{"compound": "Sn4Ge2PbSi", "space_group": "Cm, No. 8", "method": "DFT (r2SCAN)", "D(E) averaged from about 0.4 eV below to about 0.4 eV above EF [states/eV per atom]": 0.079, "formation energy referenced to the R-3m phases of Sn2GeSi and Sn2GePb [meV per atom]": -3.561}
{"compound": "AuSnBi", "space_group": "F-43m, No. 216", "method": "hybrid DFT (HSE06)", "D(E) averaged from about 0.4 eV below to about 0.4 eV above EF [states/eV per atom]": 0.341}
{"compound": "Cr2FeGaN", "space_group": "P4/mmm", "system": "neutral Cr-on-Fe antisite, 30-atom cell", "method": "r²SCAN+rVV10", "remark": "doubtful: the cells may differ in a second way, such as a distortion that only some of them made, so their differences needn't come from the stated change", "D(E) averaged from about 0.4 eV below to about 0.4 eV above EF [states/eV per atom]": 0.695, "spin polarisation in the vicinity of the Fermi level [%]": 2.82}
{"compound": "rock-salt TaC", "space_group": "Fm-3m", "method": "DFT (r2SCAN)", "D(E) averaged from about 0.4 eV below to about 0.4 eV above EF [states/eV per atom]": 0.304}
{"compound": "Y3MoC3", "space_group": "Cmcm, No. 63", "system": "neutral Mo-on-Y antisite defect (Mo_Y) (site 1 of 2), periodic cell with 28 atoms", "method": "HSE12s", "D(E) averaged from about 0.4 eV below to about 0.4 eV above EF [states/eV per atom]": 0.272}
{"compound": "ScZr4Se8", "space_group": "R-3m, No. 166", "method": "DFT (LDA)", "D(E) averaged from about 0.4 eV below to about 0.4 eV above EF [states/eV per atom]": 0.433}
{"compound": "Nb2W2S3Se5", "space_group": "Pm, No. 6", "method": "rVV10", "D(E) averaged from about 0.4 eV below to about 0.4 eV above EF [states/eV per atom]": 0.457}
{"compound": "Mg2Ta2Ir3", "space_group": "R-3m", "system": "Ru substituting for Ir (11-fold site), 1 in 12", "method": "hybrid DFT (HSE06)", "D(E) averaged from about 0.4 eV below to about 0.4 eV above EF [states/eV per atom]": 0.287}
{"compound": "RuRhAlSi", "space_group": "F-43m, No. 216", "system": "neutral Ru-on-Al antisite defect (Ru_Al), periodic cell with 32 atoms", "method": "hybrid DFT (HSE06)", "D(E) averaged from about 0.4 eV below to about 0.4 eV above EF [states/eV per atom]": 0.291}
{"compound": "Rh3Cu5", "space_group": "R-3m, No. 166", "system": "neutral Cu-site vacancy (V_Cu) (site 1 of 3), periodic cell with 32 atoms", "method": "DFT-PBEsol", "D(E) averaged from about 0.4 eV below to about 0.4 eV above EF [states/eV per atom]": 0.985}
{"compound": "Mg4IrNiIn2", "space_group": "P-6m2, No. 187", "system": "Cd substituting for Mg (Cd_Mg) (next to 3 In, 3 Ir, 4 Mg and 1 Ni), 1/16 substitution", "method": "DFT (LDA)", "D(E) averaged from about 0.4 eV below to about 0.4 eV above EF [states/eV per atom]": 0.460}
{"compound": "Nb5Mo7Pt2Al2", "space_group": "Pm, No. 6", "system": "neutral Mo-on-Al antisite defect (Mo_Al) (next to 7 Mo and 5 Nb), periodic cell with 32 atoms", "method": "HSE12s", "D(E) averaged from about 0.4 eV below to about 0.4 eV above EF [states/eV per atom]": 0.714}
{"compound": "Au4Cu3", "space_group": "I4/mmm, No. 139", "system": "neutral Cu-site vacancy (V_Cu) (13-fold site), periodic cell with 35 atoms", "method": "GAM", "D(E) averaged from about 0.4 eV below to about 0.4 eV above EF [states/eV per atom]": 0.289}
{"compound": "YbNi4Cd", "space_group": "F-43m, No. 216", "system": "Cu substituting for Ni (Cu_Ni), 1/16 substitution", "method": "hybrid DFT (HSE06)", "D(E) averaged from about 0.4 eV below to about 0.4 eV above EF [states/eV per atom]": 0.391, "spin polarisation in the vicinity of the Fermi level [%]": -40.87, "maximum site-projected spin moment [Bohr magnetons]": 0.746}
{"compound": "Ti2In2N", "space_group": "R-3m, No. 166", "system": "neutral N self-interstitial (N_i), periodic cell with 35 atoms", "method": "DFT (LDA)", "D(E) averaged from about 0.4 eV below to about 0.4 eV above EF [states/eV per atom]": 0.502}
{"compound": "Hf7TiC2N2", "space_group": "Pmm2, No. 25", "method": "r²SCAN+SOC", "D(E) averaged from about 0.4 eV below to about 0.4 eV above EF [states/eV per atom]": 0.452}
{"compound": "Fe13Ge3", "space_group": "Pm-3m, No. 221", "system": "Cr substituting for Fe (Cr_Fe) (site 2 of 4), 1/26 substitution", "method": "DFT-PBEsol", "remark": "doubtful", "D(E) averaged from about 0.4 eV below to about 0.4 eV above EF [states/eV per atom]": 0.921, "spin polarisation in the vicinity of the Fermi level [%]": 0.84, "net spin magnetic moment per cell [Bohr magnetons]": 43.36, "maximum site-projected spin moment [Bohr magnetons]": 2.556}
{"compound": "PdAgS4", "space_group": "P2/c, No. 13", "method": "HISS", "D(E) averaged from about 0.4 eV below to about 0.4 eV above EF [states/eV per atom]": 0.463}
{"compound": "HfRhSi", "space_group": "Pnma, No. 62", "system": "neutral Hf-site vacancy (V_Hf), periodic cell with 24 atoms", "method": "DFT-PBEsol", "D(E) averaged from about 0.4 eV below to about 0.4 eV above EF [states/eV per atom]": 0.602}
{"compound": "Ag5Cu", "space_group": "Amm2, No. 38", "method": "TASK", "D(E) averaged from about 0.4 eV below to about 0.4 eV above EF [states/eV per atom]": 0.253}
{"compound": "TiNbSi", "space_group": "P31m, No. 157", "system": "Mg substituting for Ti (Mg_Ti), 1/9 substitution", "method": "DFT-PBEsol", "D(E) averaged from about 0.4 eV below to about 0.4 eV above EF [states/eV per atom]": 0.580}
{"compound": "TaNbSn4", "space_group": "I4/mcm", "system": "neutral Nb-on-Sn antisite, 24-atom cell", "method": "DFT (r2SCAN)", "D(E) averaged from about 0.4 eV below to about 0.4 eV above EF [states/eV per atom]": 0.550}
{"compound": "Cu3SbSe4", "space_group": "I-42m, No. 121", "system": "Pt substituting for Sb (Pt_Sb), 1/4 substitution", "method": "HSE12", "D(E) averaged from about 0.4 eV below to about 0.4 eV above EF [states/eV per atom]": 0.135}
{"compound": "Hf2MnRh", "space_group": "P4/mmm, No. 123", "system": "Cu substituting for Mn (Cu_Mn), 1/8 substitution", "method": "hybrid DFT (HSE06)", "D(E) averaged from about 0.4 eV below to about 0.4 eV above EF [states/eV per atom]": 0.277}
{"compound": "Ag2ZnAsS4", "space_group": "I-4, No. 82", "system": "Si substituting for As (Si_As), 1/4 substitution", "method": "HSE12", "remark": "doubtful: the cells may differ in a second way, such as a distortion that only some of them made, so their differences needn't come from the stated change", "D(E) averaged from about 0.4 eV below to about 0.4 eV above EF [states/eV per atom]": 0.130}
{"compound": "Mn7Fe9", "space_group": "Pm-3m, No. 221", "system": "Cr substituting for Fe (Cr_Fe) (next to 8 Fe), 1/18 substitution", "method": "DFT-PBEsol", "D(E) averaged from about 0.4 eV below to about 0.4 eV above EF [states/eV per atom]": 1.286, "spin polarisation in the vicinity of the Fermi level [%]": 52.64, "net spin magnetic moment per cell [Bohr magnetons]": 48.76, "maximum site-projected spin moment [Bohr magnetons]": 2.203}
{"compound": "TaFeAs", "space_group": "Pnma, No. 62", "system": "neutral Ta-site vacancy (V_Ta), periodic cell with 24 atoms", "method": "DFT (r2SCAN)", "D(E) averaged from about 0.4 eV below to about 0.4 eV above EF [states/eV per atom]": 0.648}
{"compound": "Ti6ZnBi", "space_group": "P-6m2, No. 187", "system": "Pb substituting for Bi (Pb_Bi), 1/6 substitution", "method": "N12", "remark": "doubtful: the average over energy may be far from the value at the Fermi level itself, and can even change the other way", "D(E) averaged from about 0.4 eV below to about 0.4 eV above EF [states/eV per atom]": 1.305}
{"compound": "VPtGa", "space_group": "I4mm", "system": "neutral Pt vacancy, 27-atom cell", "method": "BEEF-vdW", "D(E) averaged from about 0.4 eV below to about 0.4 eV above EF [states/eV per atom]": 0.755}
{"compound": "AgNi5Se8", "space_group": "I-4m2", "system": "neutral Se-on-Ni antisite (4-fold site), 28-atom cell", "method": "r²SCAN+rVV10", "D(E) averaged from about 0.4 eV below to about 0.4 eV above EF [states/eV per atom]": 0.550}
{"compound": "Y3ScGe8", "space_group": "C222, No. 21", "method": "DFT-PBEsol", "D(E) averaged from about 0.4 eV below to about 0.4 eV above EF [states/eV per atom]": 0.374, "formation energy referenced to the I41/amd phases of YGe2 and ScGe2 [meV per atom]": 11.77}
{"compound": "SrMg2In9", "space_group": "P4/mmm, No. 123", "method": "vdW-DF3-opt1", "D(E) averaged from about 0.4 eV below to about 0.4 eV above EF [states/eV per atom]": 0.467}